First-principles data

Q: What does r²SCAN give for the recoil ejection of O from the surface of 2×1 reconstructed Si0.5Ge0.5(100) surface, each dimer atom bearing one H, with O added at a density of 6.5 per square nanometre (momentum imparted along the outward normal to O lying 1.21 Å below the uppermost atom and held to the surface by 2 O-Si bonds, 1.22 nm² surface cell at 0 K)?
A: The mean length of its O-Si bonds to the surface (before the kick) is 1.62 Å and the Bader charge of the kicked O (before the kick) is -1.62 e.